First-principles data

Compound  Symmetry  Case  Theory  Remark  Result
WCrSi₄  F222, No. 22  -  HSEsol  -  highest Γ-point phonon frequency of the simulation cell 498.4 1/cm
Hg₂Cd₂S₃Te  Pm, No. 6  -  r²SCAN  -  highest Γ-point phonon frequency of the simulation cell 272.3 1/cm
SiGe  Imm2, No. 44  -  CHGNet 0.3.0 (machine-learned potential)  -  highest Γ-point phonon frequency of the simulation cell 331.9 1/cm
LiCu3  R-3m  -  PET-OMat-S (machine-learned potential)  -  highest Γ-point phonon frequency of the simulation cell 416.1 1/cm
InBi₂SbSe₆  Pm, No. 6  -  HSE  -  highest Γ-point phonon frequency of the simulation cell 205.5 1/cm; energy of mixing ΔE_mix (reference states: BiSbSe₃ and BiInSe₃, both in space group P21/m) 9.568 meV per atom
Ga₂CoSe₄  I4̄2m, No. 121  -1.5% biaxial strain in the (001) plane  GGA-PBEsol  -  highest Γ-point phonon frequency of the simulation cell 280.5 1/cm; largest local spin magnetic moment μ_spin 2.019 Bohr magnetons; strain energy Es 2.407 meV per atom; mean biaxial stress (tension positive) -1.157 GPa
AuCu₅As₂  I4/mmm, No. 139  -  r²SCAN  -  highest Γ-point phonon frequency of the simulation cell 335.1 1/cm
SnCa₂Se₃  P3̄m1, No. 164  -  GGA-PBEsol  doubtful: it relaxed to a cell whose proportions differ from the given one's by over 8%  highest Γ-point phonon frequency of the simulation cell 245.6 1/cm
Al₂AgCuO₄  P6̄m2, No. 187  1 + 1 superlattice  r²SCAN  -  highest Γ-point phonon frequency of the simulation cell 835.4 1/cm
Al₃Ga₂InSe₃S₃  P31m, No. 157  -  HSE06+D3  -  highest Γ-point phonon frequency of the simulation cell 426.3 1/cm; energy of mixing ΔE_mix (reference states: GaAlSeS and InAlSeS, both in space group P3m1) 1.267 meV per atom
AuAgSrBaO₄  P1̄, No. 2  -  r²SCAN  -  highest Γ-point phonon frequency of the simulation cell 551.0 1/cm; energy of mixing ΔE_mix (reference states: Sr₂AgAuO₄ and Ba₂AgAuO₄, both in space group C2/m) 2.778 meV per atom
InVF₃  Pm3̄m, No. 221  -2% biaxial strain in the (111) plane  r²SCAN  -  highest Γ-point phonon frequency of the simulation cell 506.7 1/cm; largest local spin magnetic moment μ_spin 2.402 Bohr magnetons; strain energy Es 2.788 meV per atom; mean biaxial stress (tension positive) -1.547 GPa
Cs2K2OAt2  I4/mmm  -  r²SCAN  -  highest Γ-point phonon frequency of the simulation cell 264.9 1/cm
CrY₂N₃  C2/m, No. 12  -  PET-OMat-S (machine-learned potential)  -  highest Γ-point phonon frequency of the simulation cell 677.4 1/cm
Si2GeC  Cm  -  GGA-PBEsol  -  highest Γ-point phonon frequency of the simulation cell 763.4 1/cm; energy of mixing ΔE_mix (reference states: SiC and SiGe, both in space group P63mc) 238.7 meV per atom
SrNa₂Br₄  C2/m, No. 12  -  r²SCAN+D3(BJ)-ATM  -  highest Γ-point phonon frequency of the simulation cell 181.3 1/cm